GeBi2Te4 (No. 160), 2D form, layer count 1 / LDA+SOC (remark: doubtful: it includes the strain energy of another functional's geometry) / enthalpy of formation: -0.02 eV atom⁻¹
ordered Si0.5Ge0.5 (No. 4) / PBE / enthalpy of formation: 0.02 eV atom⁻¹
ordered LiTa0.5Nb0.5O3 (No. 5) / MACE-MPA-0 (machine-learned potential) / enthalpy of formation: -2.71 eV atom⁻¹
SnS2 (I-42d) / PBE (remark: doubtful: it includes the strain energy of another functional's geometry) / enthalpy of formation: -0.32 eV atom⁻¹ [measured: SnS2 (P-3m1): formation enthalpy = -0.5307 eV/atom (298 K)]